- PdSeS [Pca2_1, no. 29], -1.5% (010) biaxial strain: rev-vdW-DF2 first-shell S bond distance (max.) 2.345 Å, out-of-plane strain normal to (010) 3.857 %